Calculated properties

[TASK] V_O–2H complex near the a-Al2O3/bixbyite In2O3(001) interface, in the bixbyite In2O3 region, d = 0.0 Å from interface 1 (remark: one site in one model; shallow levels aren't counted; the passivant doesn't stay bonded at the defect; a nearby site is lower; a lower state of another sort isn't counted; its depth differs with its charge): energetically favored charge state for a Fermi energy at the top of the bixbyite In2O3 valence band = 4 e, energetically favoured charge state with the Fermi level at the CB edge of bixbyite-phase In2O3 = 0.00 e